Computed values

| Compound | System | Method | Minimum Ni–W separation [angstrom] | Bader partial charge on the Ni solute [e] | Change in grain boundary normal expansion with respect to the clean boundary [angstrom] |
|---|---|---|---|---|---|
| Ni at the Σ9 (114)[1-10] symmetric tilt grain boundary in bcc W | substituting for W, 4.69 solute atoms per nm² | DFT (r2SCAN) | 2.42 | -0.68 | -0.38 |